DFT results

Formula	Symmetry	System	Theory	Result
paramelaconite (Cu4O3)	-	-2.4% biaxial strain in (110), no Poisson relaxation	DFT (r2SCAN)	total magnetic moment per atom 0.28 μB per atom
CrCo4Ga3	P4/mmm, tetragonal	-	WC	ΔEf -0.18 eV per atom
NaLi2Rh3O6	R-3, rhombohedral	-	DFT (r2SCAN)	ΔEf -1.32 eV per atom
Ti4Se5S3	Pm, monoclinic	-	r2SCAN+D3(BJ)	atomic volume 21.2 Å³ per atom